| Formula | Case | Method | Remark | Result |
|---|---|---|---|---|
| α-cristobalite SiO2(101) with single silanols (one OH per surface Si) at 4.9 per nm² | reaction O-AlMe(OiPr)* + H → O-Al(OiPr)* + CH4 (ligand's removal by a hydrogen atom; following O-H* + AlMe2(OiPr) → O-AlMe(OiPr)* + CH4; the grafted Al is bonded to one O and one OH of the surface), 1.63 nm² supercell | ωB97M-V//r2SCAN+rVV10 | not checked against measurements | surface reaction barrier from the adsorbed reactant, E_act 0.94 eV; E_TS − E(separated reactants) 1.06 eV; reverse activation energy from the adsorbed products 1.95 eV; overall activation energy, largest rise from any state to a later one, with desorption included 1.06 eV |
| Ge(100)-(2×1), with one H on each dimer atom | reaction SiH3Me → SiH2Me* + H* (SiH3Me = methylsilane), 1.28 nm² cell | rev-vdW-DF2//r2SCAN+rVV10 | r2SCAN+rVV10 missed its lab check on barriers | E_TS − E_IS, with the adsorbed state as initial state (IS) 1.64 eV; energy of the transition state with respect to the separated reactants 1.40 eV |
| clean Si(001)-(2×1) surface | reaction BH3(g) → BH2* + H* (dissociative adsorption) at the two atoms of one dimer (bare Si and bare Si), 2.36 nm² supercell | HSE06-D3(BJ)//r2SCAN+rVV10 | r2SCAN+rVV10 missed its lab check on barriers | surface reaction barrier from the adsorbed reactant, E_act 0.08 eV; E_TS − E(separated reactants) -2.06 eV; reverse activation energy 0.02 eV |
| amorphous Al2O3 surface bearing 7.2 OH groups per nm² | reaction C3H9OSi* + H2 → C3H10OSi + H* at a full inhibitor layer of (dimethylamino)trimethylsilane (bound by SiMe3(NMe2) + H* → SiC3H9* + C2H7N; 2.7 per nm²), surface cell area 1.11 nm² | optB88-vdW//r2SCAN+rVV10 | r2SCAN+rVV10 missed its lab check on layers' densities and losses; one patch of a glass that a learned potential made; the slab has a lower form | E_TS − E_IS, with the adsorbed state as initial state (IS) 2.14 eV; energy of the transition state with respect to the separated reactants 1.98 eV; reaction energy from the separated reactants to the adsorbed products 1.62 eV; energy of the separated products relative to the separated reactants 2.13 eV; E_des of the gaseous product 0.51 eV |
| Cu(111) surface, no adsorbates or surface termination groups | reaction SiH4 → SiH3* + H* (dissociative adsorption), 0.88 nm² supercell | rev-vdW-DF2//r2SCAN+rVV10 | r2SCAN+rVV10 missed its lab check on barriers | surface reaction barrier from the adsorbed reactant, E_act 0.02 eV; E_TS − E(separated reactants) -0.19 eV; reverse activation energy 0.49 eV; overall energy barrier (largest rise from any state to a later one) 0.02 eV |
| H-passivated Si(001)-(2×1) | reaction AsH3(g) + H* → AsH2* + H2(g) (exchange with a surface group; the two bonds swap partners) at a surface Ge atom next to Ge, 2.36 nm² supercell | RPBE//r2SCAN+rVV10 | not checked against measurements | surface reaction barrier from the adsorbed reactant, E_act 1.71 eV; E_TS − E(separated reactants) 1.88 eV; reverse activation energy from the adsorbed products 1.99 eV; overall activation energy, largest rise from any state to a later one, with desorption included 1.88 eV |
| β-Si3N4(0001) with 6.0 OH/nm² and 6.0 NH/nm² | reaction Hacac → acac* + H* (by O-H scission, opening one of the surface's Si-N bonds; Hacac = acetylacetone (enol)), surface cell area 1.50 nm² | ωB97M-V//r2SCAN+rVV10 | r2SCAN+rVV10 missed its lab check on barriers; the slab has a lower form | E_TS − E_IS, with the adsorbed state as initial state (IS) 2.10 eV; energy of the transition state with respect to the separated reactants 1.25 eV |
| (100) facet of LiF | ligand transfer F* + HCl → Cl* + HF, which hands Cl to a top Li atom (originally bonded to 5 F), 1.18 nm² supercell | HSE06-D3(BJ)//r2SCAN+rVV10 | r2SCAN+rVV10 missed its lab check on barriers; a lower path may exist | forward activation barrier starting from the adsorbed reactant 0.76 eV; E_TS − E_separated reactants 0.38 eV; reverse activation energy from the adsorbed products 0.66 eV |
| H-covered 4H-SiC(000-1) with bilayer steps, apart from the reacting sites | reaction SiCl4(g) → SiCl3* + Cl* (dissociative adsorption; SiCl3 goes to the C atom and Cl to the Si atom) at an atom of a step's edge and the lower terrace's nearest (bare Si and bare C), 2.62 nm² supercell | RPBE//r2SCAN+rVV10 | r2SCAN+rVV10 missed its lab check on barriers | surface reaction barrier from the adsorbed reactant, E_act 0.80 eV; E_TS − E(separated reactants) 1.04 eV; reverse activation energy 0.57 eV; overall energy barrier (largest rise from any state to a later one) 1.04 eV |
| fluorinated monoclinic HfO2(-111), with 18.3 F per nm² | ligand transfer F* + AlCl3 → Cl* + AlFCl2, which hands Cl to a top Hf atom (originally bonded to 5 F and 3 O), 1.31 nm² cell | RPBE//r2SCAN+rVV10 | r2SCAN+rVV10 missed its lab check on barriers; no saddle was found; other bonds change too; the starting site has a lower form; the surface is metastable, as it has a lower form | forward activation barrier starting from the adsorbed reactant 0.34 eV |
| a-Si:H (10% H, H12Si108 cell) | reaction Si-H + HF → Si-F + H2 of one molecule with one Si-H bond, at one 1.49 Å bond picked as typical, with the attacked Si bonded to 2 H and 2 Si, and the leaving H to 1 Si | PBE0-D3(BJ) on r2SCAN+rVV10 geometries | barely checked against measurements; a learned potential made the glass; probably about 0.2 eV too low, to judge by coupled cluster on molecules | E_a (from the molecule's lowest state next to the bond) 1.08 eV |
| Pt (111), bare | reaction Hf(MeCp)2Me2 → Hf(MeCp)2Me* + Me* (Hf(MeCp)2Me2 = dimethylbis(methylcyclopentadienyl)hafnium), surface cell area 1.07 nm² | optB88-vdW//r2SCAN+rVV10 | r2SCAN+rVV10 missed its lab check on barriers; a lower, reacted state exists; its electronic state is in doubt | E_TS − E_IS, with the adsorbed state as initial state (IS) 0.38 eV |